First-principles data

Be3AlPSe3 (R3m, #160) by HSE06 => energy of formation -0.85 eV/atom
Mg4Zr13O30 (P-1) by r2SCAN, from the elastic constants => longitudinal sound speed of a polycrystal 7.05 km/s, shear sound speed of a polycrystal 3.63 km/s, Debye temperature from the elastic constants 527 K
TlPb2LaSnSe4S (R3m, #160) by r2SCAN with the gap of HSE06, with independent particles => film's extinction coefficient k at 365 nm 2.90, film's refractive index n at 365 nm 3.83
KYMg4Te6 (P-3m1, #164), temperature: 300 by Boltzmann equation in PET-MAD, on a structure that the potential relaxed and DFT didn't => mean lattice thermal conductivity at 300 K by the Boltzmann equation in a learned potential 4.44 W/(m K), lattice thermal conductivity in its best direction at 300 K by the Boltzmann equation in a learned potential 5.77 W/(m K), lattice thermal conductivity in its worst direction at 300 K by the Boltzmann equation in a learned potential 1.79 W/(m K), ratio of the best direction's lattice thermal conductivity to the worst's at 300 K by the Boltzmann equation in a learned potential 3.21, mean lattice thermal conductivity with one isotope of each element at 300 K by the Boltzmann equation in a learned potential 4.63 W/(m K), mean width of the phonons, as a share of their frequency, at 300 K by the Boltzmann equation in a learned potential 1.10 %